Calculated properties

Mn2Co3Ge in P-3m1 | SCAN | formation energy: -0.30 eV per atom
NiCo₆Ti₅ in Immm, #71, external pressure of 4.5 GPa | r2SCAN | density of states within about 0.4 eV of the Fermi level: 0.720 states/eV per atom
V2Ni3Pd3 in Fmmm, on the lattice of V2Pd3Au3 | PBEsol | density of states within about 0.2 eV of the Fermi level: 1.465 states/eV per atom | spin polarisation near the Fermi level: 92.51 % | shear modulus (Hill average): 49.67 GPa | Young's modulus (Hill average): 118.2 GPa | largest spin moment on one atom: 1.589 μB | Poisson's ratio (Hill average): 0.191
Au₆PtAg in I4/mmm, #139, +1.5% isotropic strain within the (110) plane | PBEsol | calculated band gap: 0.00 eV
Ir₃PuB₂ in P6/mmm, #191, +1.6% isotropic strain within the (0001) plane | HSE12s | density of states within about 0.2 eV of the Fermi level: 0.281 states/eV per atom | spin polarisation near the Fermi level: 36.64 % | largest spin moment on one atom: 5.064 μB | energy relative to the unstrained cell: 11.67 meV/atom | mean in-plane stress, positive in tension: 8.471 GPa
LiNCO in Cmcm, #63 | rev-vdW-DF2 | volume: 10.4 Å³ per atom
K3CeSb2S8 in P21/c | PBEsol | formation energy: -0.87 eV per atom
AgAuBr₆ in P312, #149 | PBEsol | calculated band gap: 0.00 eV
BiCu₃Te₄ in P-43m, #215 | r2SCAN | volume: 28.7 Å³ per atom
WGeO₄ in Pnna, #52, (001)-plane biaxial strain: +2%, cell clamped out of plane | HSE06 | calculated band gap: 2.22 eV
A-type terbium(III) oxide | PBEsol+SOC | density of states within about 0.2 eV of the Fermi level: 2.619 states/eV per atom | largest spin moment on one atom: 5.750 μB | largest orbital moment on one atom, in size: 1.614 μB
C14H12N2Te4 in P-1, at 2 GPa | r2SCAN | density of states within about 0.4 eV of the Fermi level: 0.086 states/eV per atom
Al₃Y₂BN₆ in R3, #146 | PET-OMat-S (machine-learned potential) | bulk modulus: 129 GPa
CuAsSe₄ in C2/c, #15 | PBEsol | shortest distance from Cu to another atom: 2.280 Å
InCs₂F₅ in P4/mmm, #123, (001)-plane biaxial strain: +1.5%, cell clamped out of plane | GAM | energy relative to the unstrained cell: 0.732 meV/atom | mean in-plane stress, positive in tension: 0.495 GPa
Cu₃ZnO₄ in Pm-3n, #223 | SevenNet-l3i5 (machine-learned potential) | formation energy: -0.66 eV per atom